DFT results

Crystal; Space group; System; Theory; Remark; Result
pristine TiN(100); -; C atom (bonded to O and 2 C) of intact adsorbed hexafluoroacetylacetone (enol), at a coverage of 0.86/nm²; r2SCAN on r2SCAN+rVV10 geometries; at best metastable, as a reacted form is lower; "ground-state partial charge on C from Bader analysis 0.48 e; Q_Bader of C (final state, incl. core-hole charge) -0.54 e; ΔN_Bader of the adsorbate (core-hole state minus ground state, overestimates charge transfer) 0.70"
the reaction HCO* → CO* + H* on Rh(211); -; -; harmonic transition-state theory on RPBE//rev-vdW-DF2; -; "log10 of the forward rate coefficient in s⁻¹ at 200 °C 13.0; log10 of the forward rate coefficient in s⁻¹ at 300 °C 13.1; log10 of the forward rate coefficient in s⁻¹ at 400 °C 13.1; log10 of the backward rate constant in site⁻¹ s⁻¹ at 300 °C and unit coverages -0.7"
amorphous InGaZnO4; -; "O atom (bonded to 1 In and 2 Ga; 3.44 Å from the defect) at an O vacancy holding one H (charge +1; as H on metal; the missing O was bonded to 2 In and 1 Ga; nearest metals Ga at 1.9 Å, In at 2.1 Å, In at 2.7 Å, In at 3.5 Å and In at 3.6 Å)"; DFT-r2SCAN; "such values missed their lab check; a learned potential made the glass"; "¹⁷O quadrupolar coupling constant C_Q 5.34 MHz; electric-field-gradient (EFG) asymmetry η 0.18"
a-Pt2Si; -; prepared by the melt-quenching technique; DFT-PBEsol; "even the perfect host changes shape in PBEsol, so it may not keep this structure; a learned potential made the glass"; "density d 15.3 g/cc; volume change from the I4/mmm crystal with as many atoms (uncertain by 0.5 points or more) -0.5 %"
a free-standing (010) film of 8 cation layers cut from antipolar orthorhombic (Pbca) ZrO2; -; indexed on a 10.1 × 5.3 × 5.1 Å cell, bare; r2SCAN+rVV10; not checked against measurements; "surface energy per unit area (mean of both faces) 2.0 J/m2; energy with respect to the bulk monoclinic (P21/c) phase 415.9 meV per cation; energy of the parent bulk crystal relative to the bulk monoclinic (P21/c) phase 21.0 meV per cation; magnitude of the vacuum-level offset between the two faces 0.00 eV"
*CCHCHCHCHC → *CHCHCHC + *CHC on the Si-terminated (111) facet of C54-TiSi2; -; -; r2SCAN+rVV10//rev-vdW-DF2; "the same calculation in rev-vdW-DF2 missed its lab check; the barrier may be far too high, as the path may not begin at the reactant's lowest pose"; energy barrier for the surface reaction from the adsorbed initial state 1.11 eV
Cu; Fm-3m; Ag-H pair (Ag on Cu's site and interstitial H), 108-site supercell, 3.12 Å apart, sharing 3 host neighbours, H beside 6 Cu; DFT-r2SCAN; -; closest H-Cu contact 1.82 Å
Cu(111) (clean) vs. a-HfO2 (6.7 OH nm⁻²); -; "initial uptake of (cyclopentadienyl)tris(dimethylamido)hafnium after the inhibitor bis(dimethylamino)dimethylsilane (100 Pa; a layer with a one-molecule gap in each cell wherever it stays), precursor gas at 10 Pa"; transition-state theory on optB88-vdW//r2SCAN+rVV10 (no better than guessing on published processes); "r2SCAN+rVV10 missed its lab check on sticking probabilities; first steps on ideal surfaces, not a film's selectivity; one patch of a glass that a learned potential made; this approach missed its lab check on selectivity; uptake on Cu(111) may be too high; uptake on HfO2 is rough"; "log10 of the relative uptake rate on Cu(111) versus HfO2 at 150 °C -0.1; log10 of the relative uptake rate on Cu(111) versus HfO2 at 250 °C -0.2; log10 of the relative uptake rate on Cu(111) versus HfO2 at 350 °C 0.6"
Gd-doped zinc-blende GaN (8.33% of cations replaced); -; fully relaxed Ga44Gd4N48 supercell, one special quasi-random structure; DFT (LDA); not checked against measurements; energy above the wurtzite phase 20.1 meV per formula unit
gas-phase reaction InMe2(NHEt) → InHMe2 + HN=CHMe; -; -; CCSD(T)//PBE0-D3(BJ); not checked against measurements; enthalpy of activation, ΔH‡, at T = 298 K for one step 130.0 kJ/mol
Zn(C2H5)F* → Zn(C2H5)* + F* on W(110); -; -; rev-vdW-DF2; "this method puts whole depositions too far uphill; an adsorbate has partly split"; ΔE of reaction with adsorbates at infinite separation -0.17 eV
HfZrO4; Pc; vacancy of Zr next to interstitial H, polar orthorhombic phase, Hf and Zr in alternate (001) planes, charge -1, C1 symmetry, local vibrational mode: the highest of 3, mainly a stretch of O-H; RPBE at r2SCAN's lattice; -; harmonic wavenumber ν̃ 3418 cm-1
Co(iPr-amd)2 adsorbed on Co/Si-terminated CoSi(100); -; iPr-amd: N,N'-diisopropylacetamidinate; rev-vdW-DF2; close to its periodic image, so may depend on the cell's size; "ΔE_ZPE upon adsorption 0.06 eV; Bader net charge Q_ads -1.17 e; Δφ on adsorption at 1.56 nm² per adsorbate -1.64 eV; highest harmonic vibrational frequency of the adsorbate 3127 cm-1"
Ru(0001)-p(2×2)-O (θ = 1/4, hcp sites); -; "surface Ru atom (bonded to H, O and 9 Ru; 1.1 Å below the adsorbate-free surface's top heavy atom; one of 2 alike) beside reacted B2H6 (split into B2H5 (on Ru) and H (on Ru)), at a coverage of 0.99/nm²"; r2SCAN on r2SCAN+rVV10 geometries; other products may be lower; "ground-state partial charge on Ru from Bader analysis 0.28 e; Q_Bader of Ru (final state, incl. core-hole charge) -0.04 e"
polar orthorhombic (Pca21) HfO2 with Al on 3.12% of the cation sites and Ta on 3.12% of the cation sites; -; stress-free, one quasi-random Hf30AlTaO64 cell, lowest unconstrained path found for polarization reversal in 32 formula units; HSE06 on r2SCAN+rVV10 geometries; -; calculated band gap (at the transition state) 5.6 eV
quartz (SiO2); P3_221; P_{O}, charge +1, spin 1, about C1 symmetry, nucleus: O with 2 Si at 1.59 to 1.62 Å, 3.09 Å from the atom with the most spin; PBEsol on HSE06 geometries; the ground state is unsure; "a_iso(¹⁷O) -2.42 MHz; electron–nuclear dipolar coupling constant T for ¹⁷O (A∥ = A_iso + 2T) -3.25 MHz; ¹⁷O nuclear quadrupole coupling e²Qq/h -5.01 MHz; spin density integrated over the atom's Voronoi cell 0.045 electrons"
Si–O bond cleavage in Si(OH)F2-OSiH3 (SiO2 cluster model) by HO2⁻ in aqueous solution with the anion's O–O bond left intact; -; 1 M etchant, 3 more waters treated explicitly, associative channel; r2SCAN-D4/SMD//B3LYP-D4; this method missed its lab check; "complexation free energy at 25 °C (reactant complex minus separated reactants) -38.5 kJ/mol; G_rel of the 1st TS (forming Si–O bond, 25 °C, zero at separated reactants) 4.4 kJ/mol; ΔG for forming the first intermediate, an adduct, from the separate reactants at 25 °C -37.7 kJ/mol; Gibbs energy of the Si–O bond-forming transition state (TS2) at 25 °C measured from the reactants at infinite separation -5.3 kJ/mol; relative free energy at 25 °C of the adduct formed as the second intermediate, with the sum of the isolated reactants set to zero -8.5 kJ/mol; G(TS3, 2 H transfers) − ΣG(isolated reactants) at 25 °C 22.0 kJ/mol"
SiBr2N(CH3)2(ads) → SiBrN(CH3)2(ads) + Br(ads) on TiSi(210) (Si termination, b < c < a setting); -; -; rev-vdW-DF2; -; "d(Si–Br) at the transition state for the bond being cleaved 2.89 Å; magnitude of the imaginary vibrational wavenumber at the saddle point, slab kept rigid 31 cm-1; net Bader charge of the adsorbate at the transition state -0.73 e; ΔE_ZPE‡ for the forward reaction 0.00 eV"
neutral Zn atom interacting with a neutral Tc atom in vacuum; -; lowest electronic state found, relative to the separated-atom limit; scalar-relativistic r2SCAN; "not checked against measurements; r2SCAN's free Tc atom has a configuration that isn't the lowest in CCSD(T)"; "E_int at R = 1.6 Å 9.296 eV; E_int at R = 1.8 Å 3.383 eV; E_int at R = 2 Å 1.007 eV; E_int at R = 2.2 Å -0.155 eV; E_int at R = 2.4 Å -0.586 eV"
reactant complex of the gas-phase protolysis Cu(acac)2 + CH3OH → Cu(CH3O)(acac) + Hacac; -; "doublet; Hacac: acetylacetone (enol), acac: acetylacetonate"; ωB97X-D3(BJ); -; "S − S(separated reactants) at 298 K and 1 bar -138.0 J/(mol K); Hirshfeld charge of the first reactant fragment -0.05 e; excess of spin-up over spin-down electrons on the first reactant's atoms 1.00"
AlN; -; Si_{i}, 1×10²⁰ cm⁻³ of defects in the +2 charge state, neglecting phonon-carrier scattering; r2SCAN + T-matrix and Boltzmann transport; "this method missed its lab check on dopants that give free carriers; the defect's scattering is probably a little low; rough, as a distortion around the defect is nearly unstable"; "phonon thermal conductivity normal to the c-axis at 300 K 125 W/(m·K); κph(300 K) along c 103 W/(m·K)"
amorphous InGaZnO_x (In/Ga/Zn molar ratio 1/1/2); -; "Zn atom (neighbours O at 1.84, 1.85 and 2.06 Å; nearest metal In at 2.81 Å; 1.91 Å from the defect) at an O vacancy (charge +1; the missing O was bonded to 3 In and 1 Zn; nearest metals Zn at 1.9 Å, In at 2.1 Å, In at 2.4 Å, In at 2.7 Å and Zn at 3.6 Å)"; DFT-r2SCAN; "a learned potential made the glass; it may ionize in a larger cell; this form is never the stable one in HSE06"; "s contribution to the local spin moment in the PAW sphere 0.007 electrons; p-orbital spin population in the atom's PAW sphere 0.018 electrons; on-site d spin population (PAW sphere) 0.024 electrons"
gas-phase reaction SiHMe3 + NH3 → SiHMe2(NH2) + CH4; -; -; transition-state theory on PBE0-D3(BJ); "not checked against measurements; the barrier from the reactants' complex may be much higher"; "decadic logarithm of the rate per molecule (s⁻¹) at T = 200 °C with 100 Pa of the co-reactant -19.0; decadic logarithm of the rate per molecule (s⁻¹) at T = 300 °C with 100 Pa of the co-reactant -15.2; decadic logarithm of the rate per molecule (s⁻¹) at T = 400 °C with 100 Pa of the co-reactant -12.5"
SiH3I_ad → SiH3_ad + I_ad on PtSi (011) (Si-terminated, axes b < a < c); -; -; rev-vdW-DF2; -; "d(Si–I) at the transition state for the bond being cleaved 2.71 Å; magnitude of the imaginary vibrational wavenumber at the saddle point, slab kept rigid 125 cm-1; net Bader charge of the adsorbate at the transition state 0.05 e; ΔE_ZPE‡ for the forward reaction -0.03 eV"
N vacancy near the interface of Si3N4 on the polar faces of GaN; -; GaN(0001)/a-Si3N4, Ga face, interface 1, 5.5 Å into a-Si3N4, site coordinated by 3 Si; TASK; "one site in one model; shallow levels aren't counted; includes a wider rearrangement of the stack; the defect moves or rebonds away from this site"; "most stable defect charge state with the Fermi energy at the valence-band maximum of GaN 1 e; stable defect charge state at EF = EC of GaN -1 e"
the reaction AlH3Cl* → AlH2Cl* + H* on Al-terminated Al3Ta(110); -; -; r2SCAN+rVV10//rev-vdW-DF2; this method puts whole depositions too far uphill; ΔE of reaction with adsorbates at infinite separation 0.09 eV
amorphous TiO2 with 4.1 OH/nm²; -; "reaction O-H* + Ru(EtCp)2 → O-Ru(EtCp)* + EtCpH (Ru(EtCp)2 = bis(ethylcyclopentadienyl)ruthenium) at a full inhibitor layer of acetic acid (bound by AcOH + OH* → C2H3O2* + H2O; 4.1 per nm²), less one molecule per cell,, surface cell area 1.46 nm²"; r2SCAN+rVV10; "an unconfirmed saddle; one patch of a glass that a learned potential made"; "reacting H–C bond distance at the saddle point 1.39 Å; reacting Ru–O bond distance at the saddle point 2.15 Å; reacting O–H bond distance at the saddle point 1.21 Å; smallest of 5 reacting Ru–C interatomic distances at the saddle point 2.29 Å; longest of 5 reacting Ru–C distances in the TS geometry 3.09 Å"
wz-AlN:Li,V with 16.7% Li and 16.7% V as percentages of all cation sites; -; zero pressure, one Al32Li8V8N48 SQS, single-domain state; DFT-HSE06; "the same calculation in r2SCAN+rVV10 missed its lab check; only r2SCAN+rVV10 found the lowest electronic state"; "piezoelectric strain coefficient d33 20.2 pm/V; piezoelectric strain coefficient d31 -5.4 pm/V; piezoelectric strain coefficient d15 -3.0 pm/V; d33,f piezo coefficient of a clamped thin film (c-axis direction) 14.41 pm/V"
F on O's site in amorphous In-Zn oxide (In:Zn = 1:5); -; at an O site originally bonded to Zn at 1.94 Å, Zn at 1.94 Å, Zn at 2.03 Å, Zn at 2.14 Å; HSE06 (relaxed in HSE06); "a learned potential made the glass; not checked against measurements; one site in one model"; "reaction energy Er for occupying the vacant O site from ½F2 (charge state going from 0 to +1, electron chemical potential at the CBM, negative if downhill) -4.75 eV; reaction energy Er for occupying the vacant O site from ½F2 (charge state going from +2 to +1, electron chemical potential at the CBM, negative if downhill) -4.07 eV"
Si; -; Be_{i}, global-minimum configuration found for each charge state; DFT-HSE06; -; "ΔEf (q = +2, EF = E_VBM) at a hydrostatic volume change ΔV/V0 = -1.5% 36 meV; ΔEf (q = +2, EF = E_VBM) at a hydrostatic volume change ΔV/V0 = +1.5% -34 meV; formation energy shift for q = +2 at EF = EV under -2% in-plane biaxial strain on (001), energetically preferred orientation 243 meV; formation energy shift for q = +2 at EF = EV under +2% in-plane biaxial strain on (001), energetically preferred orientation 268 meV; change in defect formation energy at -1% strain under uniaxial stress along [110] for charge state +2, most favorable orientation, Fermi level at the VBM 161 meV; change in defect formation energy at +1% strain under uniaxial stress along [110] for charge state +2, most favorable orientation, Fermi level at the VBM 64 meV"
SiC; P63mc; recoiling Si atom, 4H polytype, on one of the polytype's inequivalent sites, bonded to 4 C, 192-atom cell at 0 K, kicked about 3° off the line of one of its bonds, away from that neighbour, 69° from pointing at a bonded neighbour, 69° from the c axis, on a line that passes 1.6 Å from the C atom 3.2 Å ahead, one trajectory after a recoil of 24.8 eV; DFT-r2SCAN; not checked against measurements; highest potential energy of any trajectory frame, referenced to the ideal crystal 21.68 eV
reaction [CdF(H2O)5]⁺ + F⁻ ⇌ [CdF2(H2O)4] + H2O in aqueous solution; -; -; LC-ωPBE-D3(BJ)/SMD//B3LYP-D4 with no outer waters; "the same calculation in ωB97M-V/SMD missed its lab check; the method's mean absolute error on like measurements is 8.8 log units"; log K for binding at 25 °C 8.7